Calculated properties

When Y on Sn's site in rutile SnO2 (P42/mnm) (charge +1, spin 1, about C2v symmetry, nucleus: Sn with 6 O at 2.04 to 2.08 Å, 4.76 Å from the atom with the most spin, mean of 4 alike) is calculated with HSE06 (remark: the isotropic part lacks core polarization), the A(¹¹⁹Sn) principal value (smallest in magnitude) is 8.48 MHz, the A(¹¹⁹Sn) principal value (middle in magnitude) is 9.92 MHz and the largest-magnitude principal value of the ¹¹⁹Sn hyperfine tensor is 10.0 MHz.